Heusler GaRu2Ti / SCAN / computed band gap 0.00 eV